Computed values

Formula; System; Theory; Remark; Initial-state Al 2p binding-energy shift from the perfect crystal (one atom 2.6 Å from the defect's centre) [eV]; Initial-state Al 2p binding-energy shift from the perfect crystal (mean over 3 atoms 2.8 Å from the defect's centre) [eV]; Initial-state Al 2p binding-energy shift from the perfect crystal (mean over 3 atoms 3.3 Å from the defect's centre) [eV]; Initial-state Al 2p binding-energy shift from the perfect crystal (mean over 2 atoms 3.6 Å from the defect's centre) [eV]
alpha-Al2O3; Os atom occupying an Al lattice site, q = -1; r²SCAN; such values missed their lab check, which had only other elements; -0.27; -0.41; -0.51; -0.50